DFT results

We ran HSEsol on Mg2Ni3O8 [C2/m] and found that its theoretical E$_g$ is 2.7 eV.
We ran HSE06 with spin-orbit coupling where it matters, at 300 K on orthorhombic Ca$_3$CrN$_4$ [No. 31] and found that its electron density-of-states effective mass (HSE06) is 4.73 m₀.